Computed values

According to r²SCAN, Cu_Zn in MgZn7Se8 (No. 216) (ordered-alloy cell, site 4b, Se coordination number 4, mean interatomic distance to these Se atoms 2.47 Å) has a number of unpaired electrons in the 0 charge state of 1 and a number of unpaired electrons in the -1 charge state of 0.0. According to r²SCAN, Bi_S in Zn4SeS3 (No. 215) (ordered alloy) (remark: the spin is unsure) has a number of unpaired electrons in the +5 charge state of 0.0, a number of unpaired electrons in the +3 charge state of 0.0, a number of unpaired electrons in the +1 charge state of 2, a number of unpaired electrons in the 0 charge state of 1 and a number of unpaired electrons in the -1 charge state of 0.0. At the r2SCAN+rVV10 level, P_Al in Al4Sb3As (No. 215) (ordered alloy) shows a number of unpaired electrons in the +2 charge state of 0.0, a number of unpaired electrons in the +1 charge state of 1, a number of unpaired electrons in the 0 charge state of 0.0 and an on-site magnetic moment of P in the +1 charge state, integrated over the PAW sphere of 0.09 μ_B. According to r2SCAN+rVV10, Ga_Bi in BiSbTe3 (No. 10) (ordered alloy) has a number of unpaired electrons in the 0 charge state of 0.0. At the r²SCAN level, Rh on In's site in InAl3P4 (P-43m) (an ordered alloy) (remark: the spin is unsure) shows a number of unpaired electrons in the +2 charge state of 0.0, a number of unpaired electrons in the +1 charge state of 1, a number of unpaired electrons in the -1 charge state of 3, a number of unpaired electrons in the -2 charge state of 2, an on-site magnetic moment of Rh in the +1 charge state, integrated over the PAW sphere of 0.39 μ_B and an on-site magnetic moment of Rh in the -1 charge state, integrated over the PAW sphere of 1.37 μ_B. At the r²SCAN level, K_i in zinc blende BP (No. 216) (remark: a lower state may be missing) shows a number of unpaired electrons in the +1 charge state of 0.0 and a number of unpaired electrons in the 0 charge state of 1. According to r²SCAN, Pd_i in Ga3AlP4 (No. 215) (ordered alloy) (remark: a lower state may be missing; the spin is unsure) has a number of unpaired electrons in the +1 charge state of 1, a number of unpaired electrons in the 0 charge state of 0.0 and an on-site magnetic moment of Pd in the +1 charge state, integrated over the PAW sphere of 0.22 μ_B. At the r2SCAN+rVV10 level, Mn_i in Al2SbAs (No. 115) (ordered alloy) (remark: a lower state may be missing) shows a number of unpaired electrons in the +2 charge state of 5, a number of unpaired electrons in the +1 charge state of 4, an on-site magnetic moment of Mn in the +2 charge state, integrated over the PAW sphere of 4.22 μ_B and an on-site magnetic moment of Mn in the +1 charge state, integrated over the PAW sphere of 3.67 μ_B. At the r²SCAN level, Ru_Si in zircon-type HfSiO4 (remark: the spin is unsure) shows a number of unpaired electrons in the +3 charge state of 1, a number of unpaired electrons in the +2 charge state of 2, a number of unpaired electrons in the -1 charge state of 1, a number of unpaired electrons in the -3 charge state of 1, a number of unpaired electrons in the -4 charge state of 0.0 and an on-site magnetic moment of Ru in the +3 charge state, integrated over the PAW sphere of 0.55 μ_B.